Calculated properties

α-aluminum(III) oxide in #167, Rh dopant on an Al site (Rh_Al), -1 charge state, S = 1/2, symmetry close to C1 by PBEsol on HSE06 geometries => net spin on all the Al atoms 0.01 electrons, net spin on all the O atoms 0.28 electrons, net spin on all the Rh atoms 0.72 electrons
w-aluminium nitride, Y–B defect pair (Y_Al–B_Al), q = +1, S = 1/2, approximate Cs symmetry by DD-PBE0 on HSE06 geometries => net spin on all the Al atoms 0.01 electrons, net spin on all the B atoms 0.00 electrons, net spin on all the N atoms 0.99 electrons, net spin on all the Y atoms 0.00 electrons